| Compound | Symmetry | Functional | Result |
|---|---|---|---|
| La2RhTe | R-3m, #166 | r2SCAN+rVV10 | EFG Vzz (Te) 6.57 ×10²¹ V/m²; Te quadrupolar asymmetry parameter ηQ 0.00 |
| RbCdSnBr6 | P-31c, #163 | r2SCAN+rVV10 | EFG Vzz (Sn) -0.30 ×10²¹ V/m²; Sn quadrupolar asymmetry parameter ηQ 0.01; EFG Vzz (Br) -21.4 ×10²¹ V/m²; Br quadrupolar asymmetry parameter ηQ 0.92; unsigned quadrupole coupling constant (QCC) of Br 160 MHz; highest NQR transition frequency for Br 90.2 MHz |
| Cu3Sn4O12 | Im-3, #204 | r²SCAN | EFG Vzz (Cu) -11.8 ×10²¹ V/m²; Cu quadrupolar asymmetry parameter ηQ 0.04; unsigned quadrupole coupling constant (QCC) of Cu 62.5 MHz; highest NQR transition frequency for Cu 31.3 MHz; EFG Vzz (Sn) 2.56 ×10²¹ V/m²; Sn quadrupolar asymmetry parameter ηQ 0.00 |
| Nb12VAl3 | Pmmm, #47 | r²SCAN | EFG Vzz (V) -0.54 ×10²¹ V/m²; V quadrupolar asymmetry parameter ηQ 0.21; unsigned quadrupole coupling constant (QCC) of V 0.674 MHz; highest NQR transition frequency for V 0.144 MHz |
| KBSe4 | C2/c | r2SCAN+rVV10 | EFG Vzz (K) 0.88 ×10²¹ V/m²; K quadrupolar asymmetry parameter ηQ 0.28; unsigned quadrupole coupling constant (QCC) of K 1.28 MHz; highest NQR transition frequency for K 0.647 MHz; EFG Vzz (B) 0.29 ×10²¹ V/m²; B quadrupolar asymmetry parameter ηQ 0.23 |
| TaNi7Pt4 | P-1, #2 | r²SCAN | EFG Vzz (Ta) -11.9 ×10²¹ V/m²; Ta quadrupolar asymmetry parameter ηQ 0.94; unsigned quadrupole coupling constant (QCC) of Ta 913 MHz; highest NQR transition frequency for Ta 177 MHz |
| Pb5MgTi2Nb2O15 | Cm, #8 | r²SCAN | EFG Vzz (Mg) 0.66 ×10²¹ V/m²; Mg quadrupolar asymmetry parameter ηQ 0.52; unsigned quadrupole coupling constant (QCC) of Mg 3.17 MHz; highest NQR transition frequency for Mg 0.909 MHz |
| Mg4IrPdSi2 | P-6m2, #187 | r²SCAN | EFG Vzz (Pd) 6.50 ×10²¹ V/m²; Pd quadrupolar asymmetry parameter ηQ 0.00; unsigned quadrupole coupling constant (QCC) of Pd 104 MHz; highest NQR transition frequency for Pd 31.1 MHz |